DFT results

Within PBEsol, Fe2SnGe (space group P-6m2) is found to have a formation energy of -0.1 eV/atom.
Within SevenNet-l3i5 (machine-learned potential), BiPF₁₀ (space group P1̄, triclinic) (remark: doubtful: it includes the strain energy of another functional's geometry) is found to have a formation energy of -2.1 eV/atom.
Within PET-OMat-S (machine-learned potential), MnCoTe2 (space group P-3m1) is found to have a formation energy of -0.1 eV/atom.
ordered Cd₀.₇₅Zn₀.₂₅S₀.₅Se₀.₅ (space group Cm, monoclinic) was studied in PBEsol, where its formation energy equals -0.6 eV/atom.